Computed values

According to GGA-PBEsol, Ca2Mg3InZn4 (space group C222) (remark: doubtful) has an energy of mixing from CaMg2Zn2 and CaIn2Zn2 in the I4/mmm structure of -17.80 meV/atom.